Calculated properties

Within PBE0-D3(BJ)//ωB97X-D3(BJ), the gas-phase dissociative ionization e⁻ + TiBr2 → TiBr⁺ + Br + 2 e⁻ (remark: not checked against measurements) is found to have a thermodynamic threshold energy at 0 K of 11.34 eV.